Computed values

HSE06 on r2SCAN geometries gives Ni dopant on the Ga sublattice at the P-core Lomer dislocation (pure edge) in Ga1 P1 [F-43m] (Burgers vector 1/2⟨110⟩, line along ⟨110⟩, glide plane (001), core structure: 5/7 ring, one defect per 15.4 Å of line) (remark: not checked against measurements; the crystal between the cell's cores is strongly sheared) a most stable charge state (at the core, Fermi level at mid-gap) of -1 e, a most stable charge state (in the bulk, Fermi level at mid-gap) of -1 e, a transition level above the bulk valence band (0/-1, in the bulk) of 0.38 eV and a transition level above the bulk valence band (-1/-2, in the bulk) of 1.64 eV. r2SCAN predicts that interstitial Rh in amorphous Si4O5N2 (Fermi energy at midgap) (remark: not checked against measurements; a learned potential made the glass; no lower charge was tried) has a most stable charge state of 0.00 e. PBEsol on r2SCAN geometries predicts that interstitial Rh in amorphous GeS2 (Fermi energy at midgap) (remark: not checked against measurements; a learned potential made the glass; no lower charge was tried; the guest binds to a flaw of the glass in some cells) has a most stable charge state of -1 e. r2SCAN+rVV10 on r2SCAN geometries predicts that interstitial Ir in amorphous Hf2Si2O5N2 (Fermi energy at midgap) (remark: not checked against measurements; a learned potential made the glass; no lower charge was tried) has a most stable charge state of 0.00 e.